Computed values

1. CaCu2Ge in P63/mmc: DFT (r2SCAN) modulus of rigidity 37.9 GPa, Young modulus 95.7 GPa, Poisson's coefficient ν 0.26, ρ 5.41 g/cm^3, modulus of hydrostatic compression 61.9 GPa, universal anisotropy index A^U 1.7
2. Zr2Ir2Zn in Immm: DFT (r2SCAN) modulus of rigidity 41.4 GPa, Young modulus 115 GPa, Poisson's coefficient ν 0.39, ρ 11.7 g/cm^3, modulus of hydrostatic compression 180 GPa, universal anisotropy index A^U 1.5
3. Sc3Ta2WC6 in No. 12: DFT (r2SCAN) modulus of rigidity 197 GPa, Young modulus 470 GPa, Poisson's coefficient ν 0.19, ρ 9.08 g/cm^3, modulus of hydrostatic compression 254 GPa, universal anisotropy index A^U 0.04
4. La3Y2TaN6 in No. 12: DFT (r2SCAN) modulus of rigidity 104 GPa, Young modulus 258 GPa, Poisson's coefficient ν 0.24, ρ 7.81 g/cm^3, modulus of hydrostatic compression 168 GPa, universal anisotropy index A^U 0.03
5. IrSiSe in No. 14: DFT (r2SCAN) modulus of rigidity 95.2 GPa, Young modulus 238 GPa, Poisson's coefficient ν 0.25, ρ 9.55 g/cm^3, modulus of hydrostatic compression 156 GPa, universal anisotropy index A^U 0.32
6. MnIr8 in No. 139: DFT (r2SCAN) modulus of rigidity 210 GPa, Young modulus 521 GPa, Poisson's coefficient ν 0.24, ρ 20.9 g/cm^3, modulus of hydrostatic compression 331 GPa, universal anisotropy index A^U 0.22
7. FeNiP in No. 189: DFT (r2SCAN) modulus of rigidity 77.9 GPa, Young modulus 203 GPa, Poisson's coefficient ν 0.30, ρ 7.16 g/cm^3, modulus of hydrostatic compression 169 GPa, universal anisotropy index A^U 0.05
8. Bi4FeS7 in No. 12: DFT (r2SCAN) modulus of rigidity 22.3 GPa, Young modulus 55.9 GPa, Poisson's coefficient ν 0.26, ρ 6.31 g/cm^3, modulus of hydrostatic compression 37.2 GPa, universal anisotropy index A^U 1.5
9. BaSnTeO6 in No. 149: DFT (r2SCAN) modulus of rigidity 41.3 GPa, Young modulus 108 GPa, Poisson's coefficient ν 0.31, ρ 5.56 g/cm^3, modulus of hydrostatic compression 86.0 GPa, universal anisotropy index A^U 1.2
10. C36 TaZn2 in No. 194: DFT (r2SCAN) modulus of rigidity 104 GPa, Young modulus 260 GPa, Poisson's coefficient ν 0.24, ρ 11.9 g/cm^3, modulus of hydrostatic compression 169 GPa, universal anisotropy index A^U 0.00
11. Pb2(SO4)F2 in No. 15: DFT (r2SCAN) modulus of rigidity 19.4 GPa, Young modulus 53.5 GPa, Poisson's coefficient ν 0.38, ρ 6.98 g/cm^3, modulus of hydrostatic compression 72.4 GPa, universal anisotropy index A^U 0.59 [lab value: density = 6.96 g/cm³ (grandreefite, single crystal, calculated from X-ray cell)]
12. HfNi2Al5 in No. 139: DFT (r2SCAN) modulus of rigidity 94.8 GPa, Young modulus 230 GPa, Poisson's coefficient ν 0.22, ρ 6.26 g/cm^3, modulus of hydrostatic compression 135 GPa, universal anisotropy index A^U 0.10
13. La2SbTe in No. 59: r2SCAN+rVV10 modulus of rigidity 31.7 GPa, Young modulus 80.6 GPa, Poisson's coefficient ν 0.27, ρ 6.38 g/cm^3, modulus of hydrostatic compression 58.9 GPa, universal anisotropy index A^U 2.3
14. TiTaCo2 in P4/mmm: DFT (r2SCAN) modulus of rigidity 84.3 GPa, Young modulus 220 GPa, Poisson's coefficient ν 0.31, ρ 10.3 g/cm^3, modulus of hydrostatic compression 188 GPa, universal anisotropy index A^U 0.02
15. Sr2CoReO6 in P21/c: r2SCAN+U modulus of rigidity 57.9 GPa, Young modulus 154 GPa, Poisson's coefficient ν 0.33, ρ 6.93 g/cm^3, modulus of hydrostatic compression 148 GPa, universal anisotropy index A^U 0.26
16. La8Rh2C in No. 12: DFT (r2SCAN) modulus of rigidity 11.5 GPa, Young modulus 28.8 GPa, Poisson's coefficient ν 0.26, ρ 6.47 g/cm^3, modulus of hydrostatic compression 17.3 GPa, universal anisotropy index A^U 2.5
17. Zr2Ag in No. 139: DFT (r2SCAN) modulus of rigidity 42.0 GPa, Young modulus 111 GPa, Poisson's coefficient ν 0.33, ρ 7.55 g/cm^3, modulus of hydrostatic compression 107 GPa, universal anisotropy index A^U 1.3
18. double perovskite Cs2NaYBr6: r2SCAN+rVV10 modulus of rigidity 11.8 GPa, Young modulus 29.9 GPa, Poisson's coefficient ν 0.26, ρ 4.04 g/cm^3, modulus of hydrostatic compression 20.8 GPa, universal anisotropy index A^U 0.42 [lab value: Cs2NaYBr6 (Fm-3m): density = 3.9 g/cm³ (Ce-doped)]
19. Pd2CuBi in No. 225: DFT (r2SCAN) modulus of rigidity 13.6 GPa, Young modulus 39.5 GPa, Poisson's coefficient ν 0.45, ρ 11.9 g/cm^3, modulus of hydrostatic compression 129 GPa, universal anisotropy index A^U 8.7
20. Ca2LaMg9 in No. 166: DFT (r2SCAN) modulus of rigidity 22.7 GPa, Young modulus 56.0 GPa, Poisson's coefficient ν 0.24, ρ 2.22 g/cm^3, modulus of hydrostatic compression 35.3 GPa, universal anisotropy index A^U 0.20
21. Pd4CuAg in No. 123: DFT (r2SCAN) modulus of rigidity 51.3 GPa, Young modulus 139 GPa, Poisson's coefficient ν 0.36, ρ 11.2 g/cm^3, modulus of hydrostatic compression 165 GPa, universal anisotropy index A^U 1.5
22. KCuPO4 in No. 64: DFT (r2SCAN) modulus of rigidity 21.5 GPa, Young modulus 55.8 GPa, Poisson's coefficient ν 0.30, ρ 3.22 g/cm^3, modulus of hydrostatic compression 41.8 GPa, universal anisotropy index A^U 0.94
23. CaIrZnGa in No. 36: DFT (r2SCAN) modulus of rigidity 27.9 GPa, Young modulus 72.5 GPa, Poisson's coefficient ν 0.30, ρ 7.98 g/cm^3, modulus of hydrostatic compression 55.5 GPa, universal anisotropy index A^U 0.97
24. CsSmGeS4 in No. 19: r2SCAN+rVV10 modulus of rigidity 13.8 GPa, Young modulus 35.1 GPa, Poisson's coefficient ν 0.28, ρ 4.15 g/cm^3, modulus of hydrostatic compression 25.7 GPa, universal anisotropy index A^U 1.1 [lab value: density = 4.12 g/cm³ (orthorhombic, calculated from X-ray cell)]
25. La6GaSb2 in No. 189: r2SCAN+rVV10 modulus of rigidity 25.3 GPa, Young modulus 64.8 GPa, Poisson's coefficient ν 0.28, ρ 6.44 g/cm^3, modulus of hydrostatic compression 48.9 GPa, universal anisotropy index A^U 0.14
26. Sr2MgAu3Zn4 in No. 115: DFT (r2SCAN) modulus of rigidity 20.9 GPa, Young modulus 56.6 GPa, Poisson's coefficient ν 0.35, ρ 8.17 g/cm^3, modulus of hydrostatic compression 63.7 GPa, universal anisotropy index A^U 0.29
27. CaSc4Au5 in No. 123: DFT (r2SCAN) modulus of rigidity 37.9 GPa, Young modulus 101 GPa, Poisson's coefficient ν 0.33, ρ 9.94 g/cm^3, modulus of hydrostatic compression 99.2 GPa, universal anisotropy index A^U 0.20
28. Nb2RhSi2 in No. 12: DFT (r2SCAN) modulus of rigidity 105 GPa, Young modulus 270 GPa, Poisson's coefficient ν 0.29, ρ 7.58 g/cm^3, modulus of hydrostatic compression 215 GPa, universal anisotropy index A^U 0.41
29. Y3Pd4Ga2 in No. 12: DFT (r2SCAN) modulus of rigidity 18.5 GPa, Young modulus 52.3 GPa, Poisson's coefficient ν 0.41, ρ 7.70 g/cm^3, modulus of hydrostatic compression 92.1 GPa, universal anisotropy index A^U 2.1
30. CaMn2SbO4 in C2/c: r2SCAN+U modulus of rigidity 41.9 GPa, Young modulus 112 GPa, Poisson's coefficient ν 0.34, ρ 5.20 g/cm^3, modulus of hydrostatic compression 109 GPa, universal anisotropy index A^U 1.9
31. NaP15 in P-1: r2SCAN+rVV10 modulus of rigidity 13.2 GPa, Young modulus 33.9 GPa, Poisson's coefficient ν 0.29, ρ 2.36 g/cm^3, modulus of hydrostatic compression 19.5 GPa, universal anisotropy index A^U 12
32. V3Zn4 in No. 11: DFT (r2SCAN) modulus of rigidity 53.9 GPa, Young modulus 140 GPa, Poisson's coefficient ν 0.30, ρ 7.08 g/cm^3, modulus of hydrostatic compression 115 GPa, universal anisotropy index A^U 2.5